DFT results

[DFT-PBEsol] ZrTi2V2N5 [I4/mmm]: volume per atom = 9.6 A^3/atom
[SevenNet-l3i5 (machine-learned potential)] Pd2BiO4 [P-1], Pb-on-Bi substitution, 1-in-4 replacement: ΔE_sub = 0.40 eV
[hybrid DFT (HSE06)] NbPt2 [Immm], Cd substituting for Pt, 1 in 18: mean density of states in a window of roughly ±0.4 eV centred on EF = 0.410 states/eV per atom
[DFT (r2SCAN)] V5Se4 [I4/m], (101) surface, 6.2 Å film: workfunction = 4.01 eV